We ran r2SCAN meta-GGA on Cl migration along the Σ5 (310)[001] symmetric tilt grain boundary in fcc Rh (remark: this method missed its lab check; may depend on the cell's width) and found that its migration barrier of the Cl interstitial or interstitialcy (along [001]) is 0.96 eV.